First-principles data

cyclo[CH2CH2CHCHCH]* decomposition to adsorbed cyclopentadiene and adsorbed atomic hydrogen on Al-terminated Al3Ta(110) by RPBE//rev-vdW-DF2 (remark: not checked against measurements) => Δ_rE for separately adsorbed species 0.86 eV
cleavage of CH4* into CH3* and H* on Rh(111) with 6.0 CH3 per nm² preadsorbed, supercell area of 1.01 nm² by harmonic transition-state theory on r2SCAN+rVV10//rev-vdW-DF2 (remark: the same calculation in rev-vdW-DF2 missed its lab check on clean surfaces' barriers; the search may have missed a lower arrangement of the layer; the slab's lower magnetic state isn't used) => log10 k_fwd (s⁻¹) at 200 °C 2.5, log10 k_fwd (s⁻¹) at 300 °C 3.9, log10 k_fwd (s⁻¹) at 400 °C 4.8, log10 of the site-normalized backward rate constant in s⁻¹ at unit coverages, 300 °C 6.5, log10 of the reactive sticking coefficient at 300 °C, neglecting site blocking by the layer -6.8
surface reaction Al(CH3CH(CH2)CH3)2(acac)(ads) → Al(CH3CH(CH2)CH3)(acac)(ads) + CH3CH(CH2)CH3(ads) on Al/Co-terminated CoAl(110), acac: acetylacetonate by optB88-vdW//rev-vdW-DF2 (remark: this method puts whole depositions too far uphill; the program warned about an electronic state) => Δ_rE for separately adsorbed species -0.55 eV
t-ZrO2:Ag (P42/nmc) with 6.25% Ag on the cation sublattice and 4.69% charge-compensating V_O on the O sublattice, unstressed, disorder represented by a single Zr30Ag2O61 quasirandom cell by DFT-HSE06 (remark: not checked against measurements; the tetragonal cell is distorted, and is tetragonal only on average) => ε_∞ (mean) 4.63
surface-bound SiIOCH3 on silicon-terminated NbSi2(10-12) by RPBE//rev-vdW-DF2 (remark: the same calculation in rev-vdW-DF2 missed its lab check; the surface itself rearranges; some starts fell apart, so it may be short-lived) => formation energy, gas references CH4, H2O, SiH4, HI and H2 0.08 eV
reaction [TiO(HPO4)(H2O)4] + H3PO4 ⇌ [TiO(H2PO4)2(H2O)3] + H2O in aqueous solution, ligand, in any protonation state: phosphate by r2SCAN-D4/SMD//B3LYP-D4 with 12 explicit outer waters (remark: not checked against measurements, and ωB97M-V/SMD's mean absolute error on binding constants is 1.8 log units) => log K value for the reaction at 25 °C 2.0
V_Zr in a-Zr61Ni39, average over sites by RPBE on r2SCAN geometries (remark: not checked against measurements; a learned potential made the glass; only 2 sites gave a value; sites were chosen for an easy hop of the host's atom) => vacancy migration barrier via a neighboring Zr atom 0.41 eV
Sr3Rh8B6 [Fmmm], r2SCAN structure, axes a < b < c by LAK + Boltzmann transport with a constant relaxation time (remark: the same calculation in r2SCAN missed its lab check on Hall coefficients for a constant mean free path) => initial slope dρ_H/dB of the ordinary Hall resistivity for B ∥ a at 295 K (negative if electron-like) 5.52 ×10⁻¹⁰ m³/C, 295 K ordinary Hall coeff. (low field, B along b, − for electrons, + for holes) 2.47 ×10⁻¹⁰ m³/C, ordinary Hall coefficient R_0 in the low-field limit (T = 295 K, H ∥ c, negative for electrons) 6.46 ×10⁻¹⁰ m³/C, ordinary Hall coefficient R_0 in the weak-field limit at 295 K, averaged over directions (negative for electron-like carriers) 4.82 ×10⁻¹⁰ m³/C